* Hf4AlC2O [P-6m2]: r2SCAN bulk modulus 174 GPa
* BaCuZnGa2 [I-4m2]: r2SCAN bulk modulus 54 GPa
* Zr2RhGe2 [P4/mbm]: r2SCAN ρλ along the worst axis 78.7 ×10⁻¹⁶ Ω m²
* InRhSbO6 [P-31c]: r2SCAN orbital-resolved DOS at EF for In 5s (eV⁻¹ per In atom) 0.012, orbital-resolved DOS at EF for In 5p (eV⁻¹ per In atom) 0.012, orbital-resolved DOS at EF for Rh 4d (eV⁻¹ per Rh atom) 1.51, orbital-resolved DOS at EF for Sb 5s (eV⁻¹ per Sb atom) 0.016, orbital-resolved DOS at EF for Sb 5p (eV⁻¹ per Sb atom) 0.021, orbital-resolved DOS at EF for O 2p (eV⁻¹ per O atom) 0.21
* NbFePt3 [C2/c]: r2SCAN average volume per atom 15.2 Å^3/atom
* Sn2SbSe3 [Immm]: r2SCAN+rVV10 L* 87, CIE a* -4, b* 0.00, metric chroma C*ab 4
* Ba2Sr3CaMg2Si4O16 [P3m1]: r2SCAN bulk modulus 111 GPa
* La2PTe [R3m]: r2SCAN+rVV10 nearest-neighbour La–P distance 2.96 angstrom, nearest-neighbour La–Te distance 3.31 angstrom
* TiCuGa [P63/mmc]: r2SCAN free-carrier plasma frequency 3.44 eV, vF,rms 3.26 ×10⁵ m/s, ρ0λ product 14.8 ×10⁻¹⁶ Ω m², min. plasma freq. 2.37 eV, maximum plasma energy ħω_p 4.92 eV, ρ × λ (best axis) 7.80 ×10⁻¹⁶ Ω m²
* Sr(PF6)F [P-1]: r2SCAN EFG Vzz (Sr) 8.20 ×10²¹ V/m², electric field gradient asymmetry η at the strontium nucleus 0.54, magnitude of CQ(Sr) 60.5 MHz, highest nuclear quadrupole resonance frequency of strontium 9.84 MHz, EFG Vzz (P) -1.42 ×10²¹ V/m², electric field gradient asymmetry η at the phosphorus nucleus 0.03
* MgHfO3 [R-3]: r2SCAN effective hole mass parallel to the ab plane 4.7 m_0, m*h,∥c 3.9 m_0
* Cs2PbNb6Cl18 [R-3]: HSE06 computed bandgap energy 1.58 eV